Computed values

MgRh2P (space group Cmcm), (041) surface; r2SCAN meta-GGA; vacuum work function 4.26 eV
hexagonal Hf₂TaB₆(101̄3) surface (space group #191); r2SCAN meta-GGA; vacuum work function 4.35 eV
tetragonal CaLa₂Sb₂(110) surface (space group #139); r²SCAN+rVV10; vacuum work function 3.28 eV
hexagonal LaAu₂Zn₃(112̄0) surface (space group #191); r2SCAN meta-GGA; vacuum work function 3.84 eV
C40 NbSi2 (space group P6222), (11-21) surface; r2SCAN meta-GGA; vacuum work function 4.32 eV; vs observed: NbSi2 (P6222): work function = 4.34 eV
La3Pd4Ge4 (space group Immm), (107) surface; r2SCAN meta-GGA; vacuum work function 3.68 eV
trigonal Pd₂₅Ge₉(101̄2) surface (space group #147); r²SCAN+rVV10; vacuum work function 4.81 eV
hexagonal ZrTi₂(202̄1) surface (space group #191); r2SCAN meta-GGA; vacuum work function 3.20 eV